compound	space group	case	method	remark	result
tetragonal LaGaAsF	P4/nmm	-	r2SCAN	-	volume 20.7 Å³ per atom
orthorhombic ordered AlP0.75Sb0.25	Amm2	+2% uniaxial strain along [100], other dimensions held	PBEsol	-	mean distance to the nearest neighbour 2.416 Å; shortest distance from Sb to its first shell of neighbours 2.573 Å; longest distance from Sb to its first shell of neighbours 2.589 Å
tetragonal Nb2MoPd	P4/mmm	-	HISS	-	elastic Debye temperature 335.5 K
trigonal Sc3LaAl8	P3m1	-	MACE-MPA-0 (machine-learned potential)	-	energy of formation -0.45 eV per atom
tetragonal CaCu2SiS4	I-42m	+0.8% uniaxial strain along [100]	LDA	-	energy relative to the unstrained cell 0.173 meV/atom; uniaxial stress, positive in tension 0.365 GPa
rhombohedral AlBAsSb	R3m	-	OFR2	-	density of states within about 0.2 eV of the Fermi level 0.171 states/eV per atom; mean Fermi velocity 3.881 10⁵ m/s
rhombohedral CaReF6	R-3	+1% biaxial strain in the (11-20) plane	HSE06	-	calculated band gap 4.03 eV
tetragonal YRh2NiB	P4/mmm	-	r2SCAN-L	-	volume 14.1 Å³ per atom
trigonal MgPb2SSe2	P3m1	-	r2SCAN	-	energy of formation -0.91 eV per atom
monoclinic Pt3TeS2Se3	Cm	-1% uniaxial strain along [010]	HSE06+D3(BJ)	-	calculated band gap 0.00 eV
As2Al2N3P	Pmm2	-	PET-OMAD-S (machine-learned potential)	without LO-TO splitting	top optical phonon 670 cm⁻¹
orthorhombic ZrAlB4	Pmma	2 + 2 superlattice	PBEsol	-	energy of formation -0.50 eV per atom
trigonal Al3PAs2	P3m1	+1% uniaxial strain along [1-100]	GFN1-xTB (tight binding)	-	volume 21.6 Å³ per atom
cubic LiAlC	F-43m	-	PET-OMat-S (machine-learned potential)	without LO-TO splitting	top optical phonon 570 cm⁻¹
trigonal VNbMo4	P-3m1	-	r2SCAN+rVV10	-	volume 15.5 Å³ per atom
orthorhombic MgCdSSe	Pmm2	at 0.5 GPa	AM05	-	volume 25.3 Å³ per atom